Compound, System, Functional, Remark, C_Q(¹⁷O) [MHz]
a-InGaZnO4, "O atom (bonded to 2 In and 1 Ga at 1.97 to 2.08 Å), pristine, quenched model 2", LAK on r2SCAN geometries, such values missed their lab check; a learned potential made the glass, 3.24